First-principles data

Task: estimate the r²SCAN result for Ti4CO5 (space group #12).
Answer: resistivity times mean free path 25.2 10⁻¹⁶ Ω m², resistivity times mean free path, along the best axis 16.7 10⁻¹⁶ Ω m², resistivity times mean free path, along the worst axis 46.1 10⁻¹⁶ Ω m² and spin polarisation of the current, negative for the minority spin 0.00 %

Task: estimate the r²SCAN result for Sc4SeS2 (space group R-3m).
Answer: resistivity times mean free path 46.8 10⁻¹⁶ Ω m², resistivity times mean free path, along the best axis 39.3 10⁻¹⁶ Ω m², resistivity times mean free path, along the worst axis 75.5 10⁻¹⁶ Ω m² and spin polarisation of the current, negative for the minority spin 0.00 %

Task: estimate the r²SCAN result for Hf2CoIn (space group P4/mmm).
Answer: resistivity times mean free path 14.6 10⁻¹⁶ Ω m², resistivity times mean free path, along the best axis 13.6 10⁻¹⁶ Ω m², resistivity times mean free path, along the worst axis 15.1 10⁻¹⁶ Ω m² and spin polarisation of the current, negative for the minority spin 19 %

Task: estimate the r²SCAN+rVV10 result for Bi4InSe7 (space group #164).
Answer: resistivity times mean free path 43.7 10⁻¹⁶ Ω m², resistivity times mean free path, along the best axis 31.8 10⁻¹⁶ Ω m², resistivity times mean free path, along the worst axis 174.5 10⁻¹⁶ Ω m² and spin polarisation of the current, negative for the minority spin 0.00 %

Q: What does r²SCAN+rVV10 give for CaBi2 (space group #63)?
A: The resistivity times mean free path is 21.9 10⁻¹⁶ Ω m², the resistivity times mean free path, along the best axis is 14.6 10⁻¹⁶ Ω m², the resistivity times mean free path, along the worst axis is 87.1 10⁻¹⁶ Ω m² and the spin polarisation of the current, negative for the minority spin is 0.00 %.

Q: What does r²SCAN give for ZrVSi (space group #129)?
A: The resistivity times mean free path is 16.7 10⁻¹⁶ Ω m², the resistivity times mean free path, along the best axis is 13.6 10⁻¹⁶ Ω m², the resistivity times mean free path, along the worst axis is 30.7 10⁻¹⁶ Ω m² and the spin polarisation of the current, negative for the minority spin is 0.00 %.

Q: What does GGA-PBEsol give for Ti4SiN2 (space group #63)?
A: The resistivity times mean free path is 15.7 10⁻¹⁶ Ω m², the resistivity times mean free path, along the best axis is 9.3 10⁻¹⁶ Ω m², the resistivity times mean free path, along the worst axis is 38.0 10⁻¹⁶ Ω m² and the spin polarisation of the current, negative for the minority spin is 0.00 %.

Task: estimate the r²SCAN result for InTi3N2 (space group #194).
Answer: resistivity times mean free path 17.3 10⁻¹⁶ Ω m², resistivity times mean free path, along the best axis 15.7 10⁻¹⁶ Ω m², resistivity times mean free path, along the worst axis 22.0 10⁻¹⁶ Ω m² and spin polarisation of the current, negative for the minority spin 0.00 %

Task: estimate the r²SCAN result for InWO4 (space group #13).
Answer: resistivity times mean free path 45.4 10⁻¹⁶ Ω m², resistivity times mean free path, along the best axis 28.5 10⁻¹⁶ Ω m², resistivity times mean free path, along the worst axis 336.0 10⁻¹⁶ Ω m² and spin polarisation of the current, negative for the minority spin 0.00 %